When HfMoWC2 in R3m is calculated with r2SCAN meta-GGA, the DOS near E$_{F}$ (about ±0.2 eV) is 0.635 states/eV per atom.